Calculated properties

Task: estimate the DFT (r2SCAN) result for Ti2ZnGe3 in Amm2 (under biaxial strain of +2% in the (100) plane, other dimensions fixed) (remark: without LO-TO splitting).
Answer: top optical phonon 292 cm-1